Calculations on interstitial H in amorphous InGaZnO4 of low density (4.75 g/cm³) (168-atom sample no. 4) with HISS + transition-state theory with r2SCAN prefactors (remark: a learned potential made the glass; the activation energy is too high, to judge by measurements) yield a log10 of the defect's diffusivity in cm²/s (at 100 °C, Fermi level at the conduction band minimum, with trapping at charge -1) of -22.2, a log10 of the defect's diffusivity in cm²/s (at 200 °C, Fermi level at the conduction band minimum, with trapping at charge -1) of -17.8, a log10 of the defect's diffusivity in cm²/s (at 300 °C, Fermi level at the conduction band minimum, with trapping at charge -1) of -15.0 and a log10 of the defect's diffusivity in cm²/s (at 400 °C, Fermi level at the conduction band minimum, with trapping at charge -1) of -13.1.

With r2SCAN + transition-state theory, we obtain for an O vacancy in amorphous In-Zn oxide (In:Zn = 1:5) (150-atom sample no. 6) (remark: a learned potential made the glass; not checked against measurements) a log10 of the defect's diffusivity in cm²/s (charge +2, at 100 °C) of -15.5, a log10 of the defect's diffusivity in cm²/s (charge +2, at 200 °C) of -12.6, a log10 of the defect's diffusivity in cm²/s (charge +2, at 300 °C) of -10.8 and a log10 of the defect's diffusivity in cm²/s (charge +2, at 400 °C) of -9.5.

Calculations on V_O defect in amorphous Ga-Zn oxide, Ga/Zn = 1/5 (150-atom cell, configuration 3) with DD-PBE0 + transition-state theory with r2SCAN prefactors (remark: a learned potential made the glass; not checked against measurements) yield a log10 of the defect's diffusivity in cm²/s (charge +2, at 100 °C) of -25.0, a log10 of the defect's diffusivity in cm²/s (charge +2, at 200 °C) of -20.2, a log10 of the defect's diffusivity in cm²/s (charge +2, at 300 °C) of -17.0 and a log10 of the defect's diffusivity in cm²/s (charge +2, at 400 °C) of -14.8.

With HSE06 + transition-state theory with r2SCAN prefactors, we obtain for an O vacancy in amorphous Ga-Zn oxide (Ga:Zn = 5:1) (174-atom sample no. 8) (remark: a learned potential made the glass; not checked against measurements) a log10 of the defect's diffusivity in cm²/s (at 100 °C, Fermi level at the conduction band minimum, with trapping at charge 0) of -31.7, a log10 of the defect's diffusivity in cm²/s (at 200 °C, Fermi level at the conduction band minimum, with trapping at charge 0) of -25.2, a log10 of the defect's diffusivity in cm²/s (at 300 °C, Fermi level at the conduction band minimum, with trapping at charge 0) of -21.0 and a log10 of the defect's diffusivity in cm²/s (at 400 °C, Fermi level at the conduction band minimum, with trapping at charge 0) of -18.1.

Calculations on an O vacancy in amorphous In-Ga oxide (In:Ga = 2:1) (180-atom sample no. 4) with HISS + transition-state theory with r2SCAN prefactors (remark: a learned potential made the glass; not checked against measurements; the highest saddle's energy is only estimated) yield a log10 of the defect's diffusivity in cm²/s (charge +2, at 100 °C) of -24.5, a log10 of the defect's diffusivity in cm²/s (charge +2, at 200 °C) of -19.5, a log10 of the defect's diffusivity in cm²/s (charge +2, at 300 °C) of -16.2 and a log10 of the defect's diffusivity in cm²/s (charge +2, at 400 °C) of -13.9.

Calculations on V_O defect in amorphous Ga-Zn oxide, Ga/Zn = 2/1 (168-atom cell, configuration 5) with HISS + transition-state theory with r2SCAN prefactors (remark: a learned potential made the glass; not checked against measurements; a lower path may be missing) yield a log10 of the defect's diffusivity in cm²/s (at 100 °C, Fermi level at the conduction band minimum, with trapping at charge 0) of -36.4, a log10 of the defect's diffusivity in cm²/s (at 200 °C, Fermi level at the conduction band minimum, with trapping at charge 0) of -28.9, a log10 of the defect's diffusivity in cm²/s (at 300 °C, Fermi level at the conduction band minimum, with trapping at charge 0) of -24.1 and a log10 of the defect's diffusivity in cm²/s (at 400 °C, Fermi level at the conduction band minimum, with trapping at charge 0) of -20.7.

With HISS + transition-state theory with r2SCAN prefactors, we obtain for a-In-Zn-O (In:Zn = 1:2) containing an H_i defect (156-atom cell, configuration 6) (remark: a learned potential made the glass; the activation energy is too high, to judge by measurements; the highest saddle's energy is only estimated) a log10 of the defect's diffusivity in cm²/s (charge +1, at 100 °C) of -18.1, a log10 of the defect's diffusivity in cm²/s (charge +1, at 200 °C) of -14.5, a log10 of the defect's diffusivity in cm²/s (charge +1, at 300 °C) of -12.0 and a log10 of the defect's diffusivity in cm²/s (charge +1, at 400 °C) of -10.3.

Calculations on missing oxygen atom in amorphous In-Ga-Zn oxide with In, Ga and Zn in the atomic ratio 2:1:2 (161-atom cell, configuration 4) with HSE06 + transition-state theory with r2SCAN prefactors (remark: a learned potential made the glass; not checked against measurements; corrected for the glass's own relaxation) yield a log10 of the defect's diffusivity in cm²/s (charge +2, at 100 °C) of -20.9, a log10 of the defect's diffusivity in cm²/s (charge +2, at 200 °C) of -16.8, a log10 of the defect's diffusivity in cm²/s (charge +2, at 300 °C) of -14.1 and a log10 of the defect's diffusivity in cm²/s (charge +2, at 400 °C) of -12.2.

Calculations on interstitial H in amorphous In-Ga oxide (In:Ga = 1:5) (mean over samples) with HSE06 + transition-state theory with r2SCAN prefactors (remark: a learned potential made the glass; the activation energy is too high, to judge by measurements) yield a log10 of the defect's diffusivity in cm²/s (at 100 °C, Fermi level at the conduction band minimum, with trapping at charge -1) of -19.8, a log10 of the defect's diffusivity in cm²/s (at 200 °C, Fermi level at the conduction band minimum, with trapping at charge -1) of -15.8, a log10 of the defect's diffusivity in cm²/s (at 300 °C, Fermi level at the conduction band minimum, with trapping at charge -1) of -13.3 and a log10 of the defect's diffusivity in cm²/s (at 400 °C, Fermi level at the conduction band minimum, with trapping at charge -1) of -11.5.

With DD-PBE0 + transition-state theory with r2SCAN prefactors, we obtain for an O vacancy in amorphous In-Ga-Zn oxide (In:Ga:Zn = 1:1:2) (162-atom sample no. 3) (remark: a learned potential made the glass; not checked against measurements) a log10 of the defect's diffusivity in cm²/s (at 100 °C, Fermi level at the conduction band minimum, with trapping at charge 0) of -25.4, a log10 of the defect's diffusivity in cm²/s (at 200 °C, Fermi level at the conduction band minimum, with trapping at charge 0) of -19.9, a log10 of the defect's diffusivity in cm²/s (at 300 °C, Fermi level at the conduction band minimum, with trapping at charge 0) of -16.3 and a log10 of the defect's diffusivity in cm²/s (at 400 °C, Fermi level at the conduction band minimum, with trapping at charge 0) of -13.8.

With HSE06 + transition-state theory with r2SCAN prefactors, we obtain for interstitial H in amorphous In-Ga-Zn oxide (In:Ga:Zn = 1:3:2) (168-atom sample no. 2) (remark: a learned potential made the glass; the activation energy is too high, to judge by measurements) a log10 of the defect's diffusivity in cm²/s (charge +1, at 100 °C) of -19.1, a log10 of the defect's diffusivity in cm²/s (charge +1, at 200 °C) of -15.2, a log10 of the defect's diffusivity in cm²/s (charge +1, at 300 °C) of -12.7 and a log10 of the defect's diffusivity in cm²/s (charge +1, at 400 °C) of -10.9.

With r2SCAN + transition-state theory, we obtain for V_O defect in amorphous Ga-Zn oxide, Ga/Zn = 1/1 (162-atom cell, configuration 3) (remark: a learned potential made the glass; not checked against measurements) a log10 of the defect's diffusivity in cm²/s (charge +2, at 100 °C) of -20.3, a log10 of the defect's diffusivity in cm²/s (charge +2, at 200 °C) of -15.9, a log10 of the defect's diffusivity in cm²/s (charge +2, at 300 °C) of -13.2 and a log10 of the defect's diffusivity in cm²/s (charge +2, at 400 °C) of -11.3.

With HSE06 (relaxed in HSE06) + transition-state theory with r2SCAN prefactors, we obtain for missing oxygen atom in amorphous In-Ga-Zn oxide with In, Ga and Zn in the atomic ratio 1:2:1 (171-atom cell, configuration 6) (remark: a learned potential made the glass; not checked against measurements) a log10 of the defect's diffusivity in cm²/s (at 100 °C, Fermi level at the conduction band minimum, with trapping at charge 0) of -21.7, a log10 of the defect's diffusivity in cm²/s (at 200 °C, Fermi level at the conduction band minimum, with trapping at charge 0) of -17.2, a log10 of the defect's diffusivity in cm²/s (at 300 °C, Fermi level at the conduction band minimum, with trapping at charge 0) of -14.3 and a log10 of the defect's diffusivity in cm²/s (at 400 °C, Fermi level at the conduction band minimum, with trapping at charge 0) of -12.3.

With r2SCAN + transition-state theory, we obtain for vacant O site in amorphous Ga2O3 (180-atom cell, configuration 6) (remark: a learned potential made the glass; not checked against measurements; corrected for the glass's own relaxation) a log10 of the defect's diffusivity in cm²/s (at 100 °C, Fermi level at the conduction band minimum, with trapping at charge 0) of -26.3, a log10 of the defect's diffusivity in cm²/s (at 200 °C, Fermi level at the conduction band minimum, with trapping at charge 0) of -21.0, a log10 of the defect's diffusivity in cm²/s (at 300 °C, Fermi level at the conduction band minimum, with trapping at charge 0) of -17.6 and a log10 of the defect's diffusivity in cm²/s (at 400 °C, Fermi level at the conduction band minimum, with trapping at charge 0) of -15.2.

Calculations on an O vacancy in amorphous In-Ga-Zn oxide (In:Ga:Zn = 4:2:3) (mean over samples) with HISS + transition-state theory with r2SCAN prefactors (remark: a learned potential made the glass; not checked against measurements) yield a log10 of the defect's diffusivity in cm²/s (charge +2, at 100 °C) of -22.0, a log10 of the defect's diffusivity in cm²/s (charge +2, at 200 °C) of -17.5, a log10 of the defect's diffusivity in cm²/s (charge +2, at 300 °C) of -14.6 and a log10 of the defect's diffusivity in cm²/s (charge +2, at 400 °C) of -12.6.

With DD-PBE0 + transition-state theory with r2SCAN prefactors, we obtain for an O vacancy in amorphous In2O3 (mean over samples) (remark: a learned potential made the glass; not checked against measurements) a log10 of the defect's diffusivity in cm²/s (charge +2, at 100 °C) of -16.6, a log10 of the defect's diffusivity in cm²/s (charge +2, at 200 °C) of -13.4, a log10 of the defect's diffusivity in cm²/s (charge +2, at 300 °C) of -11.3 and a log10 of the defect's diffusivity in cm²/s (charge +2, at 400 °C) of -9.8.

With HISS + transition-state theory with r2SCAN prefactors, we obtain for missing oxygen atom in amorphous In-Ga-Zn oxide with In, Ga and Zn in the atomic ratio 3:1:1 (168-atom cell, configuration 4) (remark: a learned potential made the glass; not checked against measurements; the highest saddle's energy is only estimated) a log10 of the defect's diffusivity in cm²/s (at 100 °C, Fermi level at the conduction band minimum, with trapping at charge 0) of -18.5, a log10 of the defect's diffusivity in cm²/s (at 200 °C, Fermi level at the conduction band minimum, with trapping at charge 0) of -14.8, a log10 of the defect's diffusivity in cm²/s (at 300 °C, Fermi level at the conduction band minimum, with trapping at charge 0) of -12.4 and a log10 of the defect's diffusivity in cm²/s (at 400 °C, Fermi level at the conduction band minimum, with trapping at charge 0) of -10.7.

Calculations on interstitial H in amorphous In-Ga-Zn oxide (In:Ga:Zn = 10:1:1) (177-atom sample no. 4) with HSE06 (relaxed in HSE06) + transition-state theory with r2SCAN prefactors (remark: a learned potential made the glass; the activation energy is too high, to judge by measurements) yield a log10 of the defect's diffusivity in cm²/s (charge +1, at 100 °C) of -21.5, a log10 of the defect's diffusivity in cm²/s (charge +1, at 200 °C) of -17.5, a log10 of the defect's diffusivity in cm²/s (charge +1, at 300 °C) of -14.8 and a log10 of the defect's diffusivity in cm²/s (charge +1, at 400 °C) of -12.9.

With HSE06 + transition-state theory with r2SCAN prefactors, we obtain for interstitial H in amorphous In-Ga-Zn oxide (In:Ga:Zn = 2:1:1) (mean over samples) (remark: a learned potential made the glass; the activation energy is too high, to judge by measurements) a log10 of the defect's diffusivity in cm²/s (at 100 °C, Fermi level at the conduction band minimum, with trapping at charge -1) of -18.6, a log10 of the defect's diffusivity in cm²/s (at 200 °C, Fermi level at the conduction band minimum, with trapping at charge -1) of -14.9, a log10 of the defect's diffusivity in cm²/s (at 300 °C, Fermi level at the conduction band minimum, with trapping at charge -1) of -12.6 and a log10 of the defect's diffusivity in cm²/s (at 400 °C, Fermi level at the conduction band minimum, with trapping at charge -1) of -10.9.

Calculations on missing oxygen atom in amorphous In-Ga-Zn oxide with In, Ga and Zn in the atomic ratio 1:3:6 (154-atom cell, configuration 6) with HSE06 + transition-state theory with r2SCAN prefactors (remark: a learned potential made the glass; not checked against measurements; corrected for the glass's own relaxation) yield a log10 of the defect's diffusivity in cm²/s (charge +2, at 100 °C) of -21.0, a log10 of the defect's diffusivity in cm²/s (charge +2, at 200 °C) of -17.3, a log10 of the defect's diffusivity in cm²/s (charge +2, at 300 °C) of -14.9 and a log10 of the defect's diffusivity in cm²/s (charge +2, at 400 °C) of -13.2.